DFT results

Calculations on K3ZnPH2 (R3m) with DFT (r2SCAN) yield an E$_{form}$ of -0.41 eV per atom.
Calculations on Y$_{2}$C$_{6}$Te$_{3}$ (P$\bar{3}$m1) with DFT (r2SCAN) yield an E$_{form}$ of -0.73 eV per atom.
With DFT (r2SCAN), we obtain for LiAuO (I4/mmm) an E$_{form}$ of -1.07 eV per atom.
With DFT (r2SCAN), we obtain for ScW$_{3}$ReB$_{5}$ (Cmcm) an E$_{form}$ of -0.52 eV per atom.
Calculations on NaCa$_{3}$ZrSe$_{5}$ (P$\bar{1}$) with r2SCAN+rVV10 yield an E$_{form}$ of -1.96 eV per atom.
Calculations on Ac2NiMnO6 (P4/mmm) with r2SCAN+U yield an E$_{form}$ of -2.80 eV per atom.
Calculations on HgAl$_{2}$Te$_{4}$ (C2/m) with DFT (r2SCAN) yield an E$_{form}$ of -0.44 eV per atom.
Calculations on Heusler Fe$_{2}$TiSn (Fm$\bar{3}$m) with DFT (r2SCAN) yield an E$_{form}$ of -0.12 eV per atom.
With r2SCAN+D4, we obtain for AgHgSI (Pmma) an E$_{form}$ of -0.28 eV per atom.
Calculations on Pd$_{2}$BrCl$_{3}$ (P$\bar{1}$) with r2SCAN+rVV10 yield an E$_{form}$ of -0.59 eV per atom.
Calculations on Mg4Pd3Bi (P4/mmm) with DFT (r2SCAN) yield an E$_{form}$ of -0.54 eV per atom.
Calculations on Na$_{3}$Ba$_{2}$V$_{2}$Se$_{8}$ (P$\bar{4}$) with DFT (r2SCAN) yield an E$_{form}$ of -1.33 eV per atom.
Calculations on BaCo$_{2}$O$_{3}$ (Cmc2$_{1}$) with r2SCAN+U+rVV10 yield an E$_{form}$ of -1.77 eV per atom.
Calculations on D019 Co$_{3}$Pt (P6$_{3}$/mmc) with DFT-PBEsol yield an E$_{form}$ of -0.08 eV per atom.
With DFT (r2SCAN), we obtain for NiPdHg$_{4}$ (P4/mmm) an E$_{form}$ of -0.05 eV per atom.
With DFT-PBE, we obtain for NbB$_{6}$ (Pm$\bar{3}$m) an E$_{form}$ of 0.38 eV per atom.
With r2SCAN+U, we obtain for NaFe$_{2}$OF$_{5}$ (Pmc2$_{1}$) an E$_{form}$ of -2.52 eV per atom.
With DFT (r2SCAN), we obtain for CeCoIn5 (P4/mmm) an E$_{form}$ of -0.33 eV per atom.
Calculations on PaZrN$_{2}$ (Pnma) with DFT (r2SCAN) yield an E$_{form}$ of -1.80 eV per atom.
Calculations on Hg$_{3}$O$_{2}$Cl$_{2}$ (P2$_{1}$/c) with r2SCAN+rVV10 yield an E$_{form}$ of -0.64 eV per atom.
With DFT (r2SCAN), we obtain for Os$_{5}$Cu$_{3}$ (P$\bar{6}$m2) an E$_{form}$ of 0.12 eV per atom.
Calculations on CrNi$_{3}$B$_{5}$ (Cmcm) (no spin) with DFT (r2SCAN) yield an E$_{form}$ of -0.25 eV per atom.
With DFT (r2SCAN), we obtain for BaCaTi$_{2}$O$_{6}$ (Fm$\bar{3}$m) an E$_{form}$ of -3.37 eV per atom.
Calculations on Zr$_{4}$MoC$_{5}$ (I4/m) with DFT (r2SCAN) yield an E$_{form}$ of -0.77 eV per atom.